[hybrid DFT (HSE06)] monoclinic HfO2 [P21/c], interstitial Hf, net spin 1 μB at charge +1 and 0 μB at charge 0, in a metastable form at charge 0 (remark: the host also self-traps holes; such values missed their lab check): spectral width of the emission at T = 0 K (h⁺ capture, initial q = 0) = 0.45 eV
[DD-r2SCAN] β-silicon nitride [P63/m], tin-for-silicon substitution (Sn_Si), total magnetic moment 0 μB for q = 0 and 1 μB for q = -1 (remark: one charge is never the lowest (negative U); such values missed their lab check): spectral width of the emission at T = 0 K (h⁺ capture, initial q = -1) = 0.59 eV